Calculated properties

r²SCAN with semicore states run on amorphous In-Ga oxide (In:Ga = 1:5), Ga atom (bonded to 5 O at 1.90 to 1.98 Å), defect-free, quenched sample 7 (remark: such values missed their lab check; a learned potential made the glass) finished: nuclear quadrupole coupling constant C_Q of ⁷¹Ga = 15.0 MHz
HSE06 on r²SCAN geometries run on amorphous GaZnO_x (Ga/Zn = 1/1), Ga atom (bonded to 4 O; 3.94 Å from the defect) at an O vacancy holding one H (charge +1; as H on metal; the missing O was bonded to 1 Ga and 3 Zn; nearest metals Zn at 1.9 Å, Zn at 1.9 Å, Ga at 2.0 Å, Zn at 2.4 Å and Zn at 3.7 Å) (remark: such values missed their lab check; a learned potential made the glass) finished: nuclear quadrupole coupling constant C_Q of ⁷¹Ga = -18.0 MHz
HSE06 on r²SCAN geometries run on amorphous In-Ga-Zn-O (In:Ga:Zn = 2:3:1), Ga atom (bonded to 4 O; 3.74 Å from the defect) at an O vacancy (charge +2; the missing O was bonded to 1 In and 2 Ga; nearest metals Ga at 2.0 Å, In at 2.0 Å, Ga at 3.0 Å, Ga at 3.1 Å and Ga at 3.5 Å) (remark: such values missed their lab check; a learned potential made the glass) finished: nuclear quadrupole coupling constant C_Q of ⁷¹Ga = -19.6 MHz
r²SCAN with semicore states run on amorphous InGaO_x (In/Ga = 1/2), Ga atom (bonded to 4 O at 1.78 to 1.93 Å), defect-free, quenched sample 4 (remark: such values missed their lab check; a learned potential made the glass) finished: nuclear quadrupole coupling constant C_Q of ⁷¹Ga = 21.9 MHz